When the etch step (*Ge)GeHCl2 + HCl(g) → *GeH + GeHCl3(g) (HCl breaking the last Ge-Ge back bond) on Ge(111), with one H on each top Ge atom (1.25 nm² cell) is calculated with HSE06-D3(BJ)//r2SCAN+rVV10 (remark: not checked against measurements), the adsorption energy before reaction (negative if bound) is -0.27 eV, the reaction energy (from the separated reactants to the separated products) is 0.36 eV, the reaction energy (from the separated reactants to the adsorbed products, before desorption) is -0.06 eV and the desorption energy of the gaseous product is 0.42 eV. We ran HSE06-D3(BJ)//r2SCAN+rVV10 on the reaction O-H* + Cu(dmap)2 → O-Cu(dmap)* + Hdmap (first ligand exchange; dmap = 1-dimethylamino-2-propoxo) on monoclinic HfO2(-111) with hydroxyl coverages of 2.3 OH/nm² (terminal) and 2.3 OH/nm² (bridging) (slab model with a 1.31 nm² lateral cell) (remark: not checked against measurements) and found that its adsorption energy before reaction (negative if bound) is -2.33 eV, its reaction energy (from the separated reactants to the separated products) is -0.59 eV, its reaction energy (from the separated reactants to the separated products, at the best site found) is -1.63 eV, its reaction energy (from the separated reactants to the adsorbed products, before desorption) is -2.79 eV and its desorption energy of the gaseous product is 2.20 eV. When the etch step (*NH)SiF2(CH3) + HF(g) → *NH2 + SiF3(CH3)(g) (HF breaking the last Si-N back bond) on hydroxylated α-cristobalite SiO2(101) (4.9 OH/nm², single silanols) (simulation box with 1.63 nm² in-plane area) is calculated with HSE06-D3(BJ)//r2SCAN+rVV10 with a ωB97M-V cluster correction (remark: not checked against measurements), the adsorption energy before reaction (negative if bound) is -0.43 eV, the reaction energy (from the separated reactants to the separated products) is -0.48 eV, the reaction energy (from the separated reactants to the adsorbed products, before desorption) is -0.99 eV and the desorption energy of the gaseous product is 0.51 eV. When the etch step (*Si)2(*SiCl)SiCl + Cl(g) → (*Si)2SiCl2 + *SiCl• (Cl• breaking the Si-Si dimer bond; biaxially strained by +2%) on (2×1)-reconstructed Si(100) carrying one Cl on every dimer atom (periodic surface cell, 1.23 nm² in area) is calculated with HSE06-D3(BJ)//r2SCAN+rVV10 with a ωB97M-V cluster correction (remark: not checked against measurements; without the halogen atom's spin-orbit coupling), the adsorption energy before reaction (negative if bound) is -0.13 eV and the reaction energy (from the separated reactants to the product) is -1.77 eV. We ran HSE06-D3(BJ)//r2SCAN+rVV10 on the reaction O-H* + SiMe4 → O-SiMe3* + CH4 (first ligand exchange) on hydroxylated α-Al2O3(0001), with 15.3 bridging OH per nm² (simulation box cross-sectional area: 1.37 nm2) (remark: not checked against measurements) and found that its adsorption energy before reaction (negative if bound) is -0.53 eV, its reaction energy (from the separated reactants to the separated products) is 0.40 eV, its reaction energy (from the separated reactants to the separated products, at the best site found) is -1.24 eV, its reaction energy (from the separated reactants to the adsorbed products, before desorption) is 0.14 eV and its desorption energy of the gaseous product is 0.25 eV. When the reaction N-SiMe(NMe2)2* + NH3 → N-SiMe(NH2)(NMe2)* + HNMe2 (co-reactant's ligand exchange; following N-H* + SiMe(NMe2)3 → N-SiMe(NMe2)2* + HNMe2; the grafted Si is bonded to one NH of the surface) on β-phase Si3N4(0001) at coverages of 6.0 NH2 nm⁻² and 6.0 NH nm⁻² (simulation box cross-sectional area: 1.50 nm2) is calculated with HSE06-D3(BJ)//r2SCAN+rVV10 with a CCSD(T) cluster correction (remark: not checked against measurements), the adsorption energy before reaction (negative if bound) is -0.39 eV, the reaction energy (from the separated reactants to the separated products) is 0.03 eV, the reaction energy (from the separated reactants to the adsorbed products, before desorption) is -0.32 eV and the desorption energy of the gaseous product is 0.35 eV. When the etch step Cl(g) → Cl (on its neighbour Si), with none of the surface's bonds parted (the first reaction of Cl• near the Si-Si back bond of (*Ge)(*GeCl)(*Si)SiCl) on Si0.5Ge0.5(100) (2×1) reconstruction with one Cl on each atom of the dimers (periodic surface cell, 1.22 nm² in area) is calculated with HSE06-D3(BJ)//r2SCAN+rVV10 (remark: not checked against measurements; one random arrangement of the alloy; without the halogen atom's spin-orbit coupling), the adsorption energy before reaction (negative if bound) is -0.23 eV.